La3SnO (space group Pm-3m) by r2SCAN => wavenumber of the lowest-lying optical phonon at the Brillouin zone centre (negative if imaginary) 95.56 cm^-1